With r2SCAN+rVV10, we obtain for rhombohedral BiBr6CuNa2 (R3) a magnetization M of 0.00 Bohr magnetons per atom. With r2SCAN+rVV10, we obtain for tetragonal As2Cu2Na (I4/mmm) a magnetization M of 0.00 Bohr magnetons per atom. With DFT (r2SCAN), we obtain for hexagonal Os2Tc (P63/mmc) a magnetization M of 0.00 Bohr magnetons per atom. Calculations on monoclinic BeNa2O4Ti (Pc) with DFT (r2SCAN) yield a magnetization M of 0.00 Bohr magnetons per atom. Calculations on KCaCoH6 (F-43m) with DFT (r2SCAN) yield a magnetization M of 0.00 Bohr magnetons per atom. Calculations on tetragonal SiTeZr (P4/nmm) with r2SCAN+D4 yield a magnetization M of 0.00 Bohr magnetons per atom. With DFT (r2SCAN), we obtain for tetragonal Au2NaSi2 (I4/mmm) a magnetization M of 0.00 Bohr magnetons per atom. Calculations on hexagonal Be5Zr (P6/mmm) with DFT (r2SCAN) yield a magnetization M of 0.00 Bohr magnetons per atom. Calculations on CaBr2 (Pnma) with r2SCAN+rVV10 yield a magnetization M of 0.00 Bohr magnetons per atom. Calculations on rhombohedral Se3Si4 (R-3) with r2SCAN+rVV10 yield a magnetization M of 0.00 Bohr magnetons per atom. Calculations on monoclinic Cu5GaZn4 (C2/m) with DFT (r2SCAN) yield a magnetization M of 0.00 Bohr magnetons per atom. With r2SCAN+D4, we obtain for monoclinic MoO3·H2O (P21) a magnetization M of 0.00 Bohr magnetons per atom.